First-principles data

## amorphous SiO2/largely crystalline HfO2 with a layer of Mg-Zr oxide containing 75% Mg and 25% Zr
DFT (r2SCAN) results
remark: a learned potential made the glass
threshold shift: -0.155 V
added thickness: 1.751 Å
energy per cation from its crystalline oxide: 0.140 eV